BaO6PbSn2 [Amm2, No. 38], -4.5% biaxial strain in the (100) plane, other dimensions held
functional: r2SCAN
remark: doubtful
d_min(Pb–first shell): 2.538 Å
distance from Pb to its farthest first-shell neighbor: 2.538 Å

Cd4Pb3Sr4Te3 [Cm, No. 8]
functional: PBE
d_min(Pb–first shell): 2.928 Å
distance from Pb to its farthest first-shell neighbor: 3.187 Å

Pb5SnS4Se2 [C2/m]
functional: PBE
d_min(Pb–first shell): 3.001 Å
distance from Pb to its farthest first-shell neighbor: 3.083 Å

N2PbTi [P4/nmm, No. 129]
functional: r2SCAN
remark: doubtful
d_min(Pb–first shell): 2.417 Å
distance from Pb to its farthest first-shell neighbor: 2.417 Å

Cu2PbO2 [C2/c]
functional: PBE
d_min(Pb–first shell): 2.314 Å
distance from Pb to its farthest first-shell neighbor: 2.530 Å

Br4PbSn [P2/m, No. 10]
functional: rev-vdW-DF2
d_min(Pb–first shell): 3.054 Å
distance from Pb to its farthest first-shell neighbor: 3.055 Å